ωB97M-V/SMD//B3LYP-D4 run on first transition state in the aqueous cleavage of the Ta-N bond of TaO(OH)2-NHTaO(OH)2 (a cluster model of the oxidised surface of a nitride of Ta) by HO2⁻ (keeping its O-O bond), 3 further explicit waters, etchant at 1 mol/L, a path on which the metal first binds the new group; at this point: Ta-O forms and H transfer finished: bond order (Wiberg) of the Ta–N linkage to the departing fragment = 0.32, charge of the central Ta in Knizia's intrinsic atomic orbital scheme = 1.92 e, IAO atomic charge on the departing N atom = -1.01 e, Wiberg index for the partially formed Ta-O bond = 0.04
ωB97M-V/SMD//B3LYP-D4 run on the first transition state in the aqueous cleavage of the Ta-N bond of TaO(OH)2-NHTaO(OH)2 (a cluster model of the oxidised surface of a nitride of Ta) by HF, 3 further explicit waters, etchant at 1 mol/L, a path on which the metal first binds the new group; at this point: Ta-F forms and H transfer finished: bond order (Wiberg) of the Ta–N linkage to the departing fragment = 0.86, charge of the central Ta in Knizia's intrinsic atomic orbital scheme = 1.93 e, IAO atomic charge on the departing N atom = -1.04 e, Wiberg index for the partially formed Ta-F bond = 0.09